DFT results

Compound & Symmetry & Method & Average volume per atom [Å³ per atom] \\
\hline
SnAlLiS$_{4}$ & #82 & HSE06 hybrid DFT & 24 \\